Simulation summary

## Sr2BiIrO6 (R-3), (0001) surface, ending in half a plane of Bi over Sr, from the bulk band edges
r²SCAN results
IP: 3.3 eV

## Ta3B4(011) (Immm), top layer a half layer of Ta, then B and, on the other side, top layer a half layer of Ta, then Ta and Ta
r²SCAN results
mean surface energy γ: 3.82 J/m²
half the trace of the mean surface stress tensor (tensile positive): 3.4 N/m

## Rb3PdH5 (P4/mbm), interstitial Rb
r2SCAN with HSE06 band edges results
remark: further charges may be stable
unpaired electron count at charge +1: 0.00
unpaired electron count at charge 0: 1

## Dy3CuGeSe7 (P6_3), hole trapped by its own lattice distortion
r²SCAN results
level position above the VBM: 0.24 eV
lattice deformation energy: 0.24 eV

## güggenite (Cu2MgO3), (100) face, top layer Cu2MgO3, then Cu2MgO3
r²SCAN results
μ_loc (topmost Cu atoms): 0.49 Bohr magnetons

## ordered Hg0.25Cd0.75Se (Pmn2_1), In-on-Cd substitution (In_Cd), site 4b at 0.25 0.67 0.0, in the growth that favours it most
r2SCAN+rVV10 with HSE06 band edges results
formation energy at the VBM for charge state +1: -0.97 eV
formation energy at the VBM for charge state 0: 0.16 eV

## hexagonal La2O3 (P-3m1), Al–N defect pair (Al_La–N_O)
HSE results
remark: the host may rearrange around Al_La–N_O(+7); Al_La–N_O(+7) may not be converged
metastable E(6+/7+) - E_VBM: 0.95 eV
metastable E_CBM - E(6+/7+): 4.35 eV

## FeSO4 (Pnma)
r2SCAN+U results
calculated VBM–CBM gap: 3.5 eV